{"compound": "W(110)-(2×1) with 0.5 ML of O in threefold hollow sites", "system": "surface W atom (bonded to O, H and 10 W; 1.2 Å below the adsorbate-free surface's top heavy atom) beside the adsorbed product of the step MeOH → OMe* + H* (MeOH dissociates at a bond to H), coverage 0.88 per nm²", "method": "RPBE ΔSCF on r2SCAN+rVV10 geometries", "remark": "its lab check passed, but had no case like this; the product may have lower forms", "binding energy of the W 4f7/2 photoemission line (zero at the Fermi level, calibrated using one measured line) [eV]": 31.55, "EB(W 4f7/2) − EB(substrate W 4f7/2) [eV]": 0.16}